First-principles data

a Si dangling bond (backed by two O and one Ge) with added H near the interface of SiO2 on Ge(001), 1.1 Å into the amorphous SiO2 from interface 2
functional: HISS
remark: one site in one model; a nearby site is lower; a lower state of another sort isn't counted; a lower structure may be missing; the same calculation in HSE06 missed its lab check
energy required to remove the H atom to a free neutral atom at fixed defect charge 0: 3.87 eV

Sn_In-H complex near the a-HfO$_2$/a-In$_2$O$_3$ interface, in the amorphous In$_2$O$_3$, 3.0 Å away from interface 1
functional: r²SCAN
remark: one site in one model; includes a wider rearrangement of the stack; not checked against measurements
energy required to remove the H atom to a free neutral atom at fixed defect charge +3: 3.74 eV
energy required to remove the H atom to a free neutral atom at fixed defect charge +2: 5.02 eV
energy required to remove the H atom to a free atom, with the Fermi level at the VBM of amorphous In$_2$O$_3$: 4.80 eV